Compound & Space group & Method & Mean atomic volume [Å3/atom] \\
\hline
Al₃AsPSb & P3m1 & PBEsol & 24.1 \\
CuPt-ordered InAs₀.₅Sb₀.₅ & - & SevenNet-0 (machine-learned potential) & 33.0 \\